Bi2Se in P-3m1 (+0.75% shear, axes [11-20] and [1-100]) was studied in rev-vdW-DF2, where its calculated band gap equals 0.0 eV.

Within LAK, Y4Ti3O12 in R-3 (remark: doubtful: it includes the strain energy of another functional's geometry) is found to have an energy of formation of -3.7 eV/atom.

KClF6 in R-3m (+1.6% equibiaxial strain in (11-20), other strain components zero) was studied in SCAN, where its calculated band gap equals 3.6 eV.

Within MACE-MPA-0+D3(BJ) (machine-learned potential), In2Al2Ga2Te5Se in Cm (+1.5% uniaxial deformation along [010]) is found to have an energy relative to the unstrained cell of 1.068 meV/atom and a uniaxial stress, positive in tension of 0.725 GPa.